{"formula": "MgO", "case": "Ga_Mg defect, charge +1, atom: O with 1 Ga at 2.03 Å and 5 Mg at 2.12 to 2.20 Å, 2.0 Å from the defect", "xc": "DFT-r2SCAN", "Bader charge of O (ground state) [e]": -1.59, "change in the Bader charge of O (from the perfect crystal) [e]": 0.08}
{"formula": "gas-phase dissociative electron attachment e⁻ + Si(NMe2)(OH) → Si(OH)⁻ + NMe2", "xc": "B2GP-PLYP-D3(BJ)//ωB97X-D3(BJ)", "remark": "not checked against measurements", "thermochemical threshold energy at 0 K [eV]": 3.67}
{"formula": "η2-CuAl", "sg": "C2/m", "xc": "rev-vdW-DF2", "remark": "not checked against measurements", "harmonic free energy of formation at 200 °C [eV/atom]": -0.215, "harmonic free energy of formation at 300 °C [eV/atom]": -0.213, "harmonic free energy of formation at 400 °C [eV/atom]": -0.212}
{"formula": "the reaction CH3N* → CH3* + N* on Mo(110)", "xc": "optB88-vdW//rev-vdW-DF2", "remark": "the same calculation in rev-vdW-DF2 missed its lab check", "activation barrier from the adsorbed reactant [eV]": 1.55}
{"formula": "bare TiN(100) versus amorphous SiO2 with 4.1 OH per nm²", "case": "initial uptake of (benzene)(1,3-cyclohexadiene)ruthenium with no inhibitor, precursor pressure of 10 Pa", "xc": "transition-state theory on r2SCAN+rVV10 (no better than guessing on published processes)", "remark": "this method missed its lab check on sticking probabilities; first steps on ideal surfaces, not a film's selectivity; one patch of a glass that a learned potential made; the limits are for a further step that takes 1 s or no time; the slab has a lower form; this approach missed its lab check on selectivity; uptake on SiO2 may be too low; uptake on TiN(100) may be too high", "lower limit of log10 of the uptake rate on TiN(100) over that on SiO2 (150 °C)": 1.6, "lower limit of log10 of the uptake rate on TiN(100) over that on SiO2 (250 °C)": 2.3, "lower limit of log10 of the uptake rate on TiN(100) over that on SiO2 (350 °C)": 2.8, "upper limit of log10 of the uptake rate on TiN(100) over that on SiO2 (150 °C)": 4.2, "upper limit of log10 of the uptake rate on TiN(100) over that on SiO2 (250 °C)": 7.1, "upper limit of log10 of the uptake rate on TiN(100) over that on SiO2 (350 °C)": 9.0}
{"formula": "amorphous HfO2 film with TaN(001) top and bottom electrodes", "xc": "LAK", "remark": "one small model of the interface", "number of Bader electrons gained by the electrode per interface area [per nm²]": -1.11}
{"formula": "Si3N4 (amorphous, 4.3 NH2/nm² and 4.3 NH/nm²) with the adsorbate from Mo(cht)(CO)3 → Mo(cht)(CO)2* + CO", "case": "reaction Mo(cht)(CO)2* + H2 → Mo(cht)(CO)2(H2) (which leaves the surface), 1.16 nm² periodic slab, gas held at 10 Pa", "xc": "transition-state theory on ωB97M-V//r2SCAN+rVV10", "remark": "not checked against measurements; a lower path may exist; its edge-sharing tetrahedra may be unusually reactive; one patch of a glass that a learned potential made; the slab has a lower form", "Arrhenius activation energy of the reaction from the adsorbed state (250 °C) [eV]": 0.98, "log10 of the rate constant of the reaction from the adsorbed state in s⁻¹ (250 °C)": 2.6, "log10 of the reverse rate constant in s⁻¹ (250 °C)": 8.8, "log10 of the reaction probability per collision (250 °C)": -10.5}
{"formula": "Ge-substituted Pbca Hf0.5Zr0.5O2 (antipolar orthorhombic), Ge/(all cations) = 6.25%", "case": "film constrained in plane to the (001) net of the polar phase, biaxially strained by +2%, own lowest-energy orientation, alloy modeled by one Hf15Zr15Ge2O64 SQS", "xc": "r2SCAN+rVV10", "effective coordination number of Ge": 5.1, "mean bond length of Ge [Å]": 1.922, "effective coordination number of Hf": 6.8, "mean bond length of Hf [Å]": 2.149, "effective coordination number of Zr": 6.7, "mean bond length of Zr [Å]": 2.160}
{"formula": "Si(100)-(2×1)-H phase with all dimers doubly occupied as H–Si–Si–H", "case": "band of the antisymmetric C-H stretch of CH3 bonded to Si (6 modes per cell) at the reacting site after the step Si-H* + SiMe3Cl → Si-SiMe3* + HCl, supercell cross-section 1.2 nm²", "xc": "DFT-PBEsol", "remark": "not checked against measurements; the product may have lower forms; rough, from few k-points", "infrared intensity (per cell, summed over both in-plane directions) [km/mol]": 16}
{"formula": "oxygen-deficient tetragonal ZrO2 (P42/nmc), 3.12% of O sites vacant with no charge compensation", "case": "lattice-matched to the (111) plane of the polar phase at -2% biaxial strain, in its own lowest-energy orientation, Zr32O62 supercell", "xc": "r2SCAN+rVV10", "remark": "not checked against measurements", "mean optical permittivity": 5.55}
{"formula": "SiH3(NMe2) adsorbed on bare Ti(0001)", "case": "coverage 0.84 per nm², reacted: split into SiC2H6N (on Ti) and 3 × H (on Ti), 3 Si-H bonds opened", "xc": "r2SCAN+rVV10", "remark": "this method missed its lab check; the slab's magnetism is unchecked; the slab's magnetism is probably much exaggerated", "reactive adsorption energy from the gas (negative if exothermic) [eV]": -4.88}
{"formula": "nitrided Si(110)/SiO2 stack", "case": "Si atom (bonded to 4 Si at 2.31 to 2.41 Å; 0.9 Å into the Si from the interface) in a stack", "xc": "r2SCAN ΔSCF on HSE06 geometries", "remark": "atoms' shifts narrowly missed their lab check; one small model of the interface; the frozen core made Si's shifts 12% too large in test molecules", "core-level Si 2p binding-energy shift (relative to the mean line inside the Si) [eV]": -0.19}